Calculated properties

formula  space group  case  functional  remark  result
AgAl4Cu2  R-3m  (0001) face, film thickness 15.3 Å  SG4  doubtful  DOS within ~0.2 eV of E_F 0.318 states/eV per atom
CuTiZr2  P4/mmm  (110) face, film thickness 6.5 Å  DFT (PBEsol)  -  DOS within ~0.2 eV of E_F 1.515 states/eV per atom
D1a Ni4W  -  (101) face, film thickness 9.0 Å  DFT (r2SCAN)  -  DOS within ~0.2 eV of E_F 0.866 states/eV per atom
AuCu3-type Ir3U  -  -  DFT (PBEsol)  -  DOS within ~0.2 eV of E_F 0.950 states/eV per atom; mean carrier speed at the Fermi energy 2.629 10⁵ m/s